Computed values

crystal & case & theory & remark & In 1s BE shift (initial state only) vs. mean In BE of the defect-free film [eV] & defect-induced initial-state shift in the In 1s binding energy of the same atom [eV] \\
\hline
amorphous In-Zn oxide (In:Zn = 2:1) & In atom (bonded to 5 O; to 6 O without the defect; 3.01 Å from the defect) at interstitial H (charge -1; as H on metal; nearest metals In at 1.8 Å, In at 1.9 Å, In at 3.0 Å, In at 3.4 Å and Zn at 3.7 Å) & DFT (r2SCAN) & not checked against measurements; a learned potential made the glass; usually not the lowest form at this charge; includes a lasting rearrangement of the glass; without the cell's charged background, about 0.2 eV higher per unit of positive charge; with the core hole its sign may differ & 0.18 & 0.39 \\
amorphous In-Ga-O with In:Ga = 3:1 & In atom (bonded to 5 O; 2.85 Å from the defect) at interstitial H (charge -1; as H on metal; nearest metals In at 1.8 Å, In at 2.1 Å, In at 2.8 Å, In at 2.9 Å and In at 3.5 Å) & DFT (r2SCAN) & not checked against measurements; a learned potential made the glass; usually not the lowest form at this charge; without the cell's charged background, about 0.2 eV higher per unit of positive charge; with the core hole its sign may differ & 0.25 & 0.00 \\
amorphous In-Zn-O with In:Zn = 1:1 & In atom (bonded to 6 O; 3.54 Å from the defect) at interstitial H (charge -1; as H on metal; nearest metals Zn at 1.7 Å, Zn at 1.8 Å, Zn at 2.8 Å, Zn at 3.1 Å and In at 3.5 Å) & DFT (r2SCAN) & not checked against measurements; a learned potential made the glass; usually not the lowest form at this charge; without the cell's charged background, about 0.2 eV higher per unit of positive charge; with the core hole its sign may differ & 0.11 & 0.03 \\
amorphous In-Zn-O with In:Zn = 1:5 & In atom (bonded to 6 O; 3.25 Å from the defect) at interstitial H (charge -1; as H on metal; nearest metals Zn at 1.7 Å, Zn at 1.7 Å, Zn at 2.6 Å, In at 2.6 Å and In at 3.3 Å) & DFT (r2SCAN) & not checked against measurements; a learned potential made the glass; usually not the lowest form at this charge; without the cell's charged background, about 0.2 eV higher per unit of positive charge; with the core hole its sign may differ & -0.64 & 0.12 \\
amorphous In-Ga-Zn oxide (In:Ga:Zn = 5:1:3) & In atom (bonded to 5 O; 3.57 Å from the defect) at an O vacancy holding one H (charge +1; as H on metal; the missing O was bonded to 4 In; nearest metals In at 2.0 Å, In at 2.0 Å, In at 2.3 Å, In at 3.6 Å and In at 3.6 Å) & DFT (r2SCAN) & not checked against measurements; a learned potential made the glass; without the cell's charged background, about 0.2 eV higher per unit of positive charge; with the core hole its sign may differ & 0.53 & 0.19 \\
amorphous In-Zn-O with In:Zn = 5:1 & In atom (bonded to 5 O; to 4 O without the defect; 3.65 Å from the defect) at an O vacancy (charge +2; the missing O was bonded to 3 In; nearest metals In at 2.5 Å, In at 2.6 Å, In at 2.6 Å, In at 3.4 Å and In at 3.4 Å) & DFT (r2SCAN) & not checked against measurements; a learned potential made the glass; without the cell's charged background, about 0.2 eV higher per unit of positive charge; with the core hole its sign may differ & 0.79 & 0.08 \\
amorphous In2O3 & In atom (bonded to 5 O and 1 H; to 6 O without the defect; 1.92 Å from the defect) at an O vacancy with one H 3.8 Å away (charge -1; as H on metal; the missing O was bonded to 3 In; the metals nearest to the vacant site are In at 1.8 Å, In at 1.9 Å, In at 2.2 Å, In at 3.5 Å and In at 3.5 Å) & DFT (r2SCAN) & not checked against measurements; a learned potential made the glass; it may ionize in a larger cell; metals trap two of the electrons, and in HSE06 such forms are almost never as stable as charge +1; without the cell's charged background, about 0.2 eV higher per unit of positive charge; with the core hole its sign may differ & -0.07 & 0.28 \\
amorphous InGaZnO4 (cooled at 270 K/ps) & In atom (bonded to 5 O; 3.35 Å from the defect) (the lower in shift of 2 such) at an O vacancy with one H 4.6 Å away (charge +1; as H on metal; the missing O was bonded to 1 In and 3 Zn; the metals nearest to the vacant site are Zn at 1.9 Å, Zn at 2.3 Å, In at 2.6 Å, Zn at 2.9 Å and Ga at 3.2 Å) & DFT (r2SCAN) & not checked against measurements; a learned potential made the glass; includes a lasting rearrangement of the glass; without the cell's charged background, about 0.2 eV higher per unit of positive charge; with the core hole its sign may differ & -0.27 & -0.16 \\
amorphous In-Ga-O with In:Ga = 2:1 & In atom (with a share of the trapped electrons; neighbours O at 2.12, 2.14, 2.20, 2.24 and 2.36 Å; nearest metal Ga at 3.08 Å; 2.83 Å from the defect) at interstitial H (charge -1; as a hydroxyl; nearest metals In at 2.5 Å, Ga at 2.7 Å, In at 2.8 Å, In at 2.8 Å and Ga at 2.9 Å) & DFT (r2SCAN) & not checked against measurements; a learned potential made the glass; it may ionize in a larger cell; metals trap two of the electrons, and in HSE06 such forms are almost never as stable as charge +1; includes a lasting rearrangement of the glass; without the cell's charged background, about 0.2 eV higher per unit of positive charge; with the core hole its sign may differ & 0.26 & 0.27 \\
a-InGaZnO (In:Ga:Zn = 2:3:1) & In atom (bonded to 4 O; to 5 O without the defect; 2.75 Å from the defect) at an O vacancy holding one H (charge +1; as H on metal; the missing O was bonded to 2 In and 2 Ga; nearest metals Ga at 1.9 Å, In at 2.3 Å, Ga at 2.5 Å, In at 2.8 Å and Ga at 3.6 Å) & DFT (r2SCAN) & not checked against measurements; a learned potential made the glass; without the cell's charged background, about 0.2 eV higher per unit of positive charge; with the core hole its sign may differ & 0.26 & 0.33 \\
amorphous In-Ga-Zn oxide (In:Ga:Zn = 5:1:6) & In atom (bonded to 6 O; 3.57 Å from the defect) at an O vacancy with one H 2.7 Å away (charge -1; as H on metal; the missing O was bonded to 1 In and 3 Zn; the metals nearest to the vacant site are Zn at 1.6 Å, Zn at 1.8 Å, In at 2.0 Å, Zn at 2.2 Å and Zn at 3.1 Å) & DFT (r2SCAN) & not checked against measurements; a learned potential made the glass; it may ionize in a larger cell; metals trap two of the electrons, and in HSE06 such forms are almost never as stable as charge +1; without the cell's charged background, about 0.2 eV higher per unit of positive charge; with the core hole its sign may differ & 0.04 & -0.09 \\
amorphous In-Ga-Zn oxide (In:Ga:Zn = 3:1:1) & In atom (bonded to 5 O; 3.82 Å from the defect) at an O vacancy (charge 0; the missing O was bonded to 2 In, 1 Ga and 1 Zn; nearest metals Ga at 1.4 Å, In at 2.0 Å, In at 2.2 Å, Zn at 2.6 Å and Ga at 3.2 Å) & DFT (r2SCAN) & not checked against measurements; a learned potential made the glass; it may ionize in a larger cell; with the core hole its sign may differ & 0.34 & 0.02 \\
a-InGaZnO (In:Ga:Zn = 1:4:1) & In atom (bonded to 4 O; to 5 O without the defect; 3.95 Å from the defect) at an O vacancy holding two H (charge +2; as one H on metal and a hydroxyl; the missing O was bonded to 3 Ga; nearest metals Ga at 1.5 Å, Zn at 2.9 Å, Ga at 3.0 Å, Ga at 3.0 Å and Ga at 3.0 Å) & DFT (r2SCAN) & not checked against measurements; a learned potential made the glass; includes a lasting rearrangement of the glass; without the cell's charged background, about 0.2 eV higher per unit of positive charge; with the core hole its sign may differ & 0.29 & 0.08 \\
amorphous In-Zn-O with In:Zn = 1:2 & In atom (bonded to 5 O; 3.63 Å from the defect) at an O vacancy holding one H (charge +1; as H on metal; the missing O was bonded to 2 In and 2 Zn; nearest metals Zn at 2.0 Å, In at 2.1 Å, Zn at 2.1 Å, In at 2.5 Å and Zn at 2.9 Å) & DFT (r2SCAN) & not checked against measurements; a learned potential made the glass; without the cell's charged background, about 0.2 eV higher per unit of positive charge; with the core hole its sign may differ & 0.00 & 0.05 \\
a-InGaZnO (In:Ga:Zn = 4:1:1) & In atom (with a share of the trapped electrons; neighbours O at 2.14, 2.18, 2.19, 2.19 and 2.38 Å; nearest metal In at 2.79 Å; 2.05 Å from the defect) at an O vacancy (charge 0; the missing O was bonded to 4 In; nearest metals In at 2.0 Å, In at 2.1 Å, In at 2.5 Å, In at 2.7 Å and Ga at 3.4 Å) & DFT (r2SCAN) & not checked against measurements; a learned potential made the glass; with the core hole its sign may differ & 0.26 & 0.43 \\
amorphous In-Zn-O with In:Zn = 1:3 & In atom (with a share of the trapped electrons; neighbours O at 2.12, 2.15, 2.17 and 2.33 Å; nearest metal In at 2.86 Å; 2.04 Å from the defect) at an O vacancy (charge 0; the missing O was bonded to 3 In and 1 Zn; nearest metals In at 1.8 Å, In at 2.0 Å, Zn at 2.5 Å, In at 2.7 Å and In at 3.5 Å) & DFT (r2SCAN) & not checked against measurements; a learned potential made the glass; it may ionize in a larger cell; with the core hole its sign may differ & 0.39 & 0.33 \\